Simulation summary

According to r2SCAN, As₄TeSe₅ in P1, No. 1 has a ΔEf of -0.1 eV/atom.